Simulation summary

the gas-phase protolysis NiCl2 + H2O2 → Ni(OOH)Cl + HCl by ωB97X-D3(BJ) -> Ni-O bond length in the first product (bond formed by the reaction) 1.79 Å, Mayer bond order (MBO) of the newly formed Ni–O bond in the first product 1.18, Hirshfeld atomic charge of nickel in product 1 0.40 e, d(H–Cl) of the new bond in the second product 1.28 Å, MBO of the newly formed H–Cl bond in product 2 0.99